First-principles data

[r²SCAN+rVV10] isolated slab with 8 metal-atom layers built from bulk P42/nmc Hf0.5Zr0.5O2 in the (112) orientation, Miller indices referred to a 3.6 × 3.6 × 5.2 Å cell, alternating Hf and Zr planes, 1 HCl adsorbed per 37 Å² cell on each surface (remark: not checked against measurements; it may have no barrier to the lower form; sensitive to the arrangement of H; only metastable): interlayer relaxation between cation layers 1 and 2 relative to the bulk (numbered from the surface with the higher vacuum level) = -7.8 %, interlayer relaxation between cation layers 2 and 3 relative to the bulk (numbered from the surface with the higher vacuum level) = 4.4 %, interlayer relaxation between cation layers 3 and 4 relative to the bulk (numbered from the surface with the higher vacuum level) = 0.1 %, interlayer relaxation between cation layers 4 and 5 relative to the bulk (numbered from the surface with the higher vacuum level) = -0.3 %, interlayer relaxation between cation layers 5 and 6 relative to the bulk (numbered from the surface with the higher vacuum level) = 0.4 %, interlayer relaxation between cation layers 6 and 7 relative to the bulk (numbered from the surface with the higher vacuum level) = 2.3 %